Simulation summary

Sn3MgO4 in Amm2 by rVV10 → theoretical bandgap energy 1.00 eV